Calculated properties

formula; symmetry; system; theory; electron work function [eV]
PdAuBi4; P21/c; (010) surface, 10.2 Å film; r2SCAN+SOC; 4.1
Hf5S8Se2; -; neutral Se-site vacancy (VSe) in a sheet, 30-site supercell; DFT-LDA; 5.1